First-principles data

orthorhombic InZn₃ (Cmcm, orthorhombic); PET-OMat-S (machine-learned potential); mean atomic volume: 19 Å³ per atom
ZrTe (P-6m2), Ca substituting for Zr, 5.56% Ca; r2SCAN; average DOS within approximately ±0.4 eV of the Fermi level: 0.387 states/eV per atom